- YIrGa (Pnma): GGA-PBE magnetic moment 0.00 μB per atom
- Ca2MnCl6 (C2/m): r2SCAN+U volume 35.1 Å³/atom
- TlV2S4 (Imm2): r²SCAN shear modulus 27 GPa, Young's modulus of elasticity 69 GPa
- Tl2Ag3InTe4 (Pmc21): HSE calculated energy gap 0.58 eV
- Co3Ni (Pm-3m): GGA-PBE magnetic moment 1.42 μB per atom
- CrTaO4 (Cmmm): r2SCAN+U+rVV10 maximum local moment m_max 2.44 μ_B, magnetisation μ0M 0.00 T, lowest energy among non-FM spin configurations, referenced to FM -6 meV per magnetic atom
- CsFeO2 (Ima2): HSE calculated smallest direct gap 4.85 eV, crystal density 4.89 g cm⁻³
- Cs7Ni2F11 (I4/mmm): GGA-PBEsol volume 20.3 Å³/atom
- Y2B4O8(C2O4) (P-1): r²SCAN formation energy from the elements -2.56 eV/atom
- RbMn2CuSb2 (I4/mmm): r2SCAN+rVV10 maximum local moment m_max 4.19 μ_B, magnetisation μ0M 0.00 T, lowest energy among non-FM spin configurations, referenced to FM -308 meV per magnetic atom
- Cs2Ag2BrCl5 (I4mm): HSEsol magnetic moment 0.00 μB per atom
- CsAlO2 (Fd-3m): HSE calculated smallest direct gap 6.23 eV
- MnTiF5 (P-1): r²SCAN volume 12.8 Å³/atom
- TaCoAs (Pnma): GGA-PBE volume 14.0 Å³/atom
- LiBe2AlS4 (Pmn21): GGA-PBE magnetic moment 0.00 μB per atom
- cubic Laves phase YRh2: r²SCAN magnetic moment 0.00 μB per atom